{"compound": "Pt (platinum)", "system": "(001) surface, 17.9 Å slab", "method": "WC", "remark": "doubtful: it includes the strain energy of another functional's geometry", "surface energy [J m⁻²]": 2.3, "observed": "Pt (Fm-3m): mean surface energy 2.28 J/m² (polycrystal)"}
{"compound": "MoNi", "system": "(101) film, about 11 Å thick ({111} on the underlying cubic axes), with Co for the outermost Ni", "method": "DFT-PBEsol", "electron work function [eV]": 5.1}
{"compound": "(010)-oriented GeO8Si3 surface", "space_group": "No. 65", "system": "9.1 Å slab", "method": "rigid-ion Morse (force field)", "surface energy [J m⁻²]": 2.0}
{"compound": "(010)-oriented CoCuSi2 surface", "space_group": "No. 31", "system": "10.3 Å slab", "method": "DFT-PBEsol", "surface energy [J m⁻²]": 2.0}
{"compound": "Al5Ga3N8", "space_group": "No. 156", "system": "Pb_Ga (site 2 of 3), Pb doping level: 11.1%", "method": "DFT-PBEsol", "total spin magnetic moment of the cell [μB]": 0.920, "maximum atom-resolved spin moment [μB]": 0.166}
{"compound": "CrN3NbW", "space_group": "No. 156", "system": "Sb_Nb (site 1 of 2), Sb doping level: 25%", "method": "DFT-PBEsol", "remark": "doubtful", "total spin magnetic moment of the cell [μB]": 3.607, "maximum atom-resolved spin moment [μB]": 1.496}
{"compound": "Cs4MnCoS4", "space_group": "I222", "method": "MACE-MPA-0 (machine-learned potential)", "transverse acoustic velocity v_T in polycrystalline form [km s⁻¹]": 1.356, "Debye temperature from elastic constants [K]": 140.8}
{"compound": "AlInLi2S4", "space_group": "No. 82", "system": "In_Al^×, 32-site supercell, all Δμ = 0 relative to the elemental phases", "method": "DFT-PBE", "remark": "doubtful: it includes the strain energy of another functional's geometry", "defect formation enthalpy ΔH_f [eV]": 1.6}